| crystal | symmetry | case | functional | remark | result |
|---|---|---|---|---|---|
| TaMnB$_{4}$ | #191 | neutral B monovacancy (V$_\text{B}$), supercell of 48 atoms | TM | - | average DOS within approximately ±0.4 eV of the Fermi level 0.281 states/eV per atom; DOS spin polarization near E$_{F}$ -1.99 %; largest atomic spin magnetic moment 2.553 μB |
| SbSeO | C2 | sheet, 3 layers | rVV10 | doubtful | hole effective mass (harmonic mean over directions) 0.393 m_0 |
| In$_{2}$Ga$_{4}$PSb$_{5}$ | #156 | Sn on the Sb site (Sn$_\text{Sb}$) (site 2 of 5), 5% Sn-doped | DFT-PBEsol | doubtful | cell spin magnetic moment 0.108 μB; largest atomic spin magnetic moment 0.006 μB |
| Ag2Al | C2/m | (100) surface, 4.9 Å film | PET-OMat-S (machine-learned potential) | - | E$_{surf}$ 0.84 J/m2 |
| Hf$_{3}$AuCu$_{2}$Zn$_{3}$ | #157 | neutral Cu monovacancy (V$_\text{Cu}$), supercell of 27 atoms | DFT-PBEsol | - | average DOS within approximately ±0.4 eV of the Fermi level 0.659 states/eV per atom |
| NbRh | P4/mmm | (101) surface, 6.8 Å film | DFT-HSE06 | - | average DOS within approximately ±0.2 eV of the Fermi level 0.743 states/eV per atom |
| TaPd$_{7}$ | #12 | Au on the Pd site (Au$_\text{Pd}$) (next to 8 Pd and 4 Ta), 1 out of 28 | DFT-r2SCAN | - | average DOS within approximately ±0.4 eV of the Fermi level 0.500 states/eV per atom |
| ZrNi$_{8}$Zn$_{3}$ | #156 | neutral Ni monovacancy (V$_\text{Ni}$) (site 1 of 4), supercell of 36 atoms | DFT-PBEsol | - | average DOS within approximately ±0.4 eV of the Fermi level 0.993 states/eV per atom |
| Ga$_{2}$Al$_{3}$AsSb$_{4}$ | #8 | - | DFT-PBEsol | - | hole effective mass (harmonic mean over directions) 0.111 m_0; G$_{VRH}$ 31.34 GPa; Young's modulus (Voigt–Reuss–Hill average) 79.15 GPa; Poisson's ratio (Voigt–Reuss–Hill average) 0.263; Vickers hardness (empirical model) 4.733 GPa |
| Ba4HfSnRu2O12 | R-3m | - | MACE-MPA-0 (machine-learned potential) | - | bulk modulus 98 GPa |
| Mg$_{6}$Si$_{2}$N | #225 | - | DFT-PBEsol | - | average DOS within approximately ±0.4 eV of the Fermi level 0.351 states/eV per atom |
| Ca$_{4}$Zn$_{2}$Al | #166 | (0001) surface, thickness t = 8.4 Å | DFT-PBEsol | - | work function 2.56 eV |
| ZrGe | Pnma | Sb substituting for Ge, 1 in 16 | DFT (LDA) | doubtful: it includes the strain energy of another functional's geometry | substitutional energy 1.08 eV |
| Ca3Ag2Zn | P4/mmm | (101) surface, 13.8 Å film | DFT-r2SCAN | - | average nearest-neighbor distance 3.090 Å; z$_{max}$ − z$_{min}$ of the slab's atomic positions 12.53 Å; shortest interatomic contact 2.917 Å |
| ScInN2 | P4mm | neutral In vacancy (site 2 of 3), 48-atom cell | r²SCAN+rVV10 | - | computed occupied-unoccupied gap 0.000 eV |
| BaGa4O7 | Pmn21 | - | MACE-MPA-0 (machine-learned potential) | - | formation enthalpy -2.22 eV per atom |